Calculated properties

amorphous InGaZnO4 (cooled at 270 K/ps), O atom (bonded to 2 In and 1 Ga; 2.68 Å from the defect) at interstitial H (charge -1; as a hydroxyl; nearest metals Ga at 2.5 Å, In at 2.7 Å, Zn at 3.0 Å, In at 3.4 Å and In at 3.5 Å)
functional: LAK on r²SCAN geometries
remark: such values missed their lab check; a learned potential made the glass; it may ionize in a larger cell; metals trap two of the electrons, and in HSE06 such forms are almost never as stable as charge +1
quadrupole coupling C_Q of ¹⁷O: 4.65 MHz